DFT results

With r2SCAN meta-GGA, we obtain for a C vacancy with added 4 H near the interface of nitrided SiO2 on the polar faces of 4H-SiC (3.8 Å into the 4H-SiC from interface 1, the Si face, (0001), of 4H-SiC against nitrided SiO2) (remark: one site in one model; shallow levels aren't counted) an equilibrium defect charge at EF − EV = 0, referenced to the 4H-SiC valence band of 2 e and a q at EF = E_CBM (4H-SiC) of 0.00 e.